Q: What does r2SCAN + Boltzmann transport with a constant mean free path give for RhNb [P2/m] (r2SCAN structure, axes b < a < c) (remark: not checked against measurements; the lattice has imaginary phonons at 295 K in one or more functionals)?
A: The transverse orbital magnetoresistance Δρ/ρ (averaged over three axes, with field times mean free path at 100 T nm) is 1.9 %, the transverse orbital magnetoresistance Δρ/ρ (averaged over three axes, with field times mean free path at 1000 T nm) is 47 %, the longitudinal orbital magnetoresistance Δρ/ρ (averaged over three axes, with field times mean free path at 100 T nm) is 0.74 % and the longitudinal orbital magnetoresistance Δρ/ρ (averaged over three axes, with field times mean free path at 1000 T nm) is 16 %.

Task: estimate the RPBE//rev-vdW-DF2 result for SiHCl(a) → SiH(a) + Cl(a) on the Si-terminated (112) face of the tetragonal polymorph of WSi₂.
Answer: activation barrier from the adsorbed reactant 0.26 eV

Task: estimate the r²SCAN result for Al at the coincidence interface of Rh(111) with β-Si3N4(0001) (one solute atom per 1.56 nm², matched at 25:3 surface cells, rotated by 30°, Si3N4 strained by 2% and 2%) (remark: this method missed its lab check; an idealized interface, with no sites tried inside the Si3N4; the host has moments that may be an artifact; includes a transfer of charge that parted faces wouldn't have).
Answer: Rice-Wang change in the work of separation per solute atom (negative if embrittling) (solute on the Si3N4 fracture surface) 2.45 eV and change in the work of separation per area (solute on the Si3N4 fracture surface) 0.25 J/m²

Task: estimate the r²SCAN result for HfO₂ [P2₁/c] (baddeleyite structure, axes a < b < c, β = 100°, in compression along [001], other stresses relaxed).
Answer: transverse strain (perpendicular to the load and to [010], at 12% compressive strain) 1.3 %, transverse strain (perpendicular to the load and to [010], at 14% compressive strain) 1.6 %, transverse strain (perpendicular to the load and to [010], at 16% compressive strain) 2.2 %, transverse strain (perpendicular to the load and to [010], at 16.5% compressive strain) 2.4 %, transverse strain (perpendicular to the load and to [010], at 17% compressive strain) 2.6 % and transverse strain (perpendicular to the load and to [010], at 18% compressive strain) 2.8 %